PBE+D3(BJ) run on ZrAsBr (P3m1), 2D slab, 2 layers thick (remark: doubtful) finished: ionisation energy = 6.01 eV
GGA-PBEsol run on NiBi2 (C2/m), (001) surface, 5.5 Å film (remark: doubtful: it includes the strain energy of another functional's geometry) finished: surface energy σ = 0.38 J/m²
SCAN run on ZrHfSi2O8 (I-4m2), V_O^{0} center (site 1 of 2), relative to the pure elements, supercell of 36 atoms (remark: doubtful: it includes the strain energy of another functional's geometry) finished: defect formation enthalpy ΔH_f = 6.11 eV
GGA-PBEsol run on Mo2PAs3 (Cm), Si_As center (site 1 of 3), 11.1% Si-doped finished: DOS near E_F (about ±0.4 eV) = 0.327 states/eV per atom
r²SCAN run on Al2Mg (Cmcm), V_Al^{0} center (next to 8 Al and 4 Mg), supercell of 36 atoms, under aluminum-rich conditions (remark: doubtful: it includes the strain energy of another functional's geometry) finished: defect formation enthalpy ΔH_f = 0.78 eV
MACE-MPA-0 (machine-learned potential) run on SnGe2O6 (C2) finished: volume = 21.2 Å³/atom
SevenNet-l3i5+D3(BJ) (machine-learned potential) run on AlGa3InY3N8 (C222) finished: E_f = -0.83 eV atom⁻¹
GGA-PBE run on Al3InCu2 (Fmm2), (110)-oriented surface, t_film = 4.3 Å finished: work function Φ = 4.24 eV